Simulation summary

## HfMoN2 (P-6m2)
optB88-vdW results
E_form: -1.29 eV/atom

## Mg2AsBr (R3m)
vdW-DF results
lowest optical-branch frequency at the BZ center (negative for an imaginary mode): 43.50 cm^-1

## titanium(IV) sulfide (P-3m1), +1.2% equibiaxial strain in (0001)
PBE+D3(BJ) results
perpendicular strain ε⊥ along the (0001) normal: -0.484 %

## WO3 (P-421m), +0.5% uniaxial strain along [110]
r2SCAN results
remark: without LO-TO splitting
highest optical phonon frequency at Γ: 1055 cm^-1